Calculations on Ag2GaAl2C (space group P-3m1) with DFT-r2SCAN yield a highest vibration at Γ, without the longitudinal shift of 626 cm⁻¹.